Calculated properties

r2SCAN+rVV10 run on GaEt3 adsorbed on Ge(100)-(2×1), with one Cl on each dimer atom, undissociated, 0.78 molecules/nm² (remark: at best metastable, as a reacted form is lower in r2SCAN+rVV10) finished: shortest bond from adsorbate Ga to surface Cl = 2.93 Å, largest change in Ga-C bond length on adsorption = 0.012 Å